| crystal | symmetry | method | volume [Å^3/atom] |
|---|---|---|---|
| Al₄TeSeS₂ | No. 156 | PET-OMAD-S+D3(BJ) (machine-learned potential) | 23.1 |